Calculated properties

Crystal, Space group, Case, Functional, Remark, Substitution energy [eV]
CaCu4Si3, No. 123, "Sb-on-Si substitution (5-fold site), 1 in 12", DFT (PBEsol), -, 0.19
δ-MoN, P63mc, "Ge substituting for Mo (site 1 of 2), 1 in 16", DFT (PBEsol), doubtful: a reported test of magnetic order or of stability may not show what is said of it, 4.14
Zr4RuN2, No. 63, "Hf-on-Zr substitution (next to 2 N and 2 Ru), 1 in 16", BEEF-vdW, doubtful: it includes the strain energy of another functional's geometry, -0.04
Ti5Mo3N4, Pmm2, "W substituting for Mo (site 1 of 3), 1 in 6", HSE06 hybrid DFT, -, 0.25
Ca3Ga2Ge4, C2/m, "In substituting for Ge (next to 1 Ga and 2 Ge), 1 in 12", HSE06 hybrid DFT, -, 0.39
PdAl, No. 198, "Hf-on-Pd substitution, 1 in 16", r2SCAN meta-GGA, doubtful, 2.37
Ga7As5Sb2, No. 8, "S-on-Sb substitution (site 1 of 2), 1 in 6", SG4, doubtful, -0.48
ScGe2 (scandium digermanide), No. 63, "As-on-Ge substitution (next to 2 Ge and 6 Sc), 1 in 36", r2SCAN+SOC, doubtful: it includes the strain energy of another functional's geometry, -0.63